We ran harmonic transition-state theory on RPBE//rev-vdW-DF2 on Zn(C2H5)_ads + PtF6_ads → Zn(C2H5)F_ads + PtF5_ads over Pt(111) (remark: the path may rise further; a lower minimum lies just before the saddle; only an estimate, as no saddle converged; further bonds break past the saddle) and found that its log10 of the forward rate constant in s⁻¹ (200 °C, per site at unit coverages) is 6.2, its log10 of the forward rate constant in s⁻¹ (300 °C, per site at unit coverages) is 7.0 and its log10 of the forward rate constant in s⁻¹ (400 °C, per site at unit coverages) is 7.6. We ran PBE0-D3(BJ) on r2SCAN+rVV10 geometries on the reaction Se-Se + HBr → Se-Br + H-Se of one molecule with one Se-Se bond in amorphous GeSe2 (at one 2.36 Å bond picked as typical, with the attacked Se bonded to 1 Ge and 1 Se, and the leaving Se to 1 Se and 1 Ge at an angle of 101° to the bond) (remark: the same calculation in r2SCAN+rVV10 missed its lab check on reaction energies; a learned potential made the glass) and found that its reaction energy (from the free gas and the empty glass, negative if favourable) is 0.24 eV. When H atom adsorbed on Mo(321) at a C6H6 precoverage of 1.8 nm⁻² (supercell area of 1.67 nm²) is calculated with optB88-vdW//rev-vdW-DF2 (remark: the same calculation in rev-vdW-DF2 missed its lab check on clean surfaces; the clean surface's cell may differ in width), the change in adsorption energy from the clean surface (positive if weaker) is 0.01 eV. We ran r²SCAN on Fe_In in ZnInGaO4 (indium gallium zinc oxide) (No. 160) (ordered structure, charge state +1, 4 unpaired electrons) and found that its distance from Fe to O (the 6th nearest O) is 2.18 Å and its stretching force constant between Fe and O (the 6th nearest O) is -0.4 eV/Å². When an In atom (bonded to 7 O; to 6 O without the defect; 3.79 Å from the defect) at an O vacancy holding one H (charge -1; as H on metal; the missing O was bonded to 2 In and 2 Ga; nearest metals Ga at 1.8 Å, In at 2.3 Å, In at 2.6 Å, Ga at 3.4 Å and Ga at 3.5 Å) in amorphous indium-gallium oxide (3:1 In:Ga) is calculated with r²SCAN (remark: such values missed their lab check, which had only other elements; a learned potential made the glass; the structure isn't a minimum in HSE06; it may ionize in a larger cell; metals trap two of the electrons, and in HSE06 such forms are almost never as stable as charge +1; includes a lasting rearrangement of the glass), the quadrupole coupling C_Q of ¹¹⁵In is -301 MHz and the field-gradient asymmetry η is 0.31. When orthorhombic Pca2₁ ZrO2 ((101) film at +2% in-plane biaxial strain, single-domain switching via the tetragonal structure) is calculated with r2SCAN+rVV10 (remark: this method missed its lab check; real films switch at far lower fields), the intrinsic coercive field from the path's steepest slope (forward) is 7.6 MV/cm and the intrinsic coercive field from the path's steepest slope (backward) is 7.6 MV/cm. We ran HSE06 on r2SCAN geometries on a Ga atom (bonded to 4 O; 3.46 Å from the defect) at an O vacancy with one H 3.0 Å away (charge -1; as H on metal; the missing O was bonded to 3 Ga; the metals nearest to the vacant site are Ga at 1.5 Å, Ga at 1.8 Å, Ga at 2.3 Å, Ga at 3.2 Å and Ga at 3.5 Å) in Ga2O3 (amorphous) (remark: such values missed their lab check; a learned potential made the glass; metals trap two of the electrons) and found that its quadrupole coupling C_Q of ⁷¹Ga is 20.2 MHz. We ran LAK on r2SCAN geometries on an In atom (bonded to 5 O and 1 H; to 6 O without the defect; 2.23 Å from the defect) at an O vacancy holding one H (charge +1; as H on metal; the missing O was bonded to 2 In, 1 Ga and 1 Zn; nearest metals Ga at 2.1 Å, In at 2.2 Å, Zn at 2.3 Å, In at 2.9 Å and Ga at 3.5 Å) in amorphous 2:3:1 indium-gallium-zinc oxide (remark: such values missed their lab check, which had only other elements; a learned potential made the glass; the sign means little, as η is near 1) and found that its quadrupole coupling C_Q of ¹¹⁵In is -220 MHz. We ran BEEF-vdW on rev-vdW-DF2 geometries on an ordered monolayer of the carboxylic acid C7H6O2 (R-COOH → RCOO* + ½ H2, R = phenyl) on clean gold (111) surface (4.58 molecules/nm², 2 per cell) (remark: this kind of calculation missed its lab check; such changes were mostly too negative; without the herringbone reconstruction) and found that its change in work function on coating is -0.85 eV. When the Zn_Ga-V_Ga complex in GaAs (gallium(III) arsenide) (total magnetic moment 0 μB for q = -2 and 1 μB for q = -3) is calculated with r²SCAN (remark: the same atoms are lower as another defect; the spin is unsure; the pair isn't bound at some charges; such values missed their lab check), the emission width at 0 K (electron capture at charge -2) is 0.07 eV and the emission width at 0 K (hole capture at charge -3) is 0.06 eV. When the metathesis reaction ScHCl2 + AlH3 → ScH2Cl + AlH2Cl in the gas phase is calculated with collision-limit rate theory on ωB97M-V//ωB97X-D3(BJ) (remark: not checked against measurements; no saddle was found, and the real rate may be far lower; the pair may be trapped as a complex), the log10 of an upper bound on the rate constant in cm³ molecule⁻¹ s⁻¹ (100 °C, high-pressure limit) is -17.2, the log10 of an upper bound on the rate constant in cm³ molecule⁻¹ s⁻¹ (200 °C, high-pressure limit) is -15.3, the log10 of an upper bound on the rate constant in cm³ molecule⁻¹ s⁻¹ (300 °C, high-pressure limit) is -14.1 and the log10 of an upper bound on the rate constant in cm³ molecule⁻¹ s⁻¹ (400 °C, high-pressure limit) is -13.2. We ran rev-vdW-DF2 on the surface reaction ZrF4* + SiH3* → ZrF3* + SiH3F* on the Si-terminated ZrSi2(021) surface (axes c < a < b) (remark: the saddle is only one stage's, and another may be higher; DFT didn't follow the whole path) and found that its Zr-F distance in the transition state (breaking bond) is 2.12 Å, its F-Si distance in the transition state (forming bond) is 1.97 Å, its magnitude of the transition state's imaginary frequency (rigid slab) is 141 cm-1, its net Bader charge on the adsorbate in the transition state is -0.19 e and its zero-point correction to the forward barrier is -0.03 eV.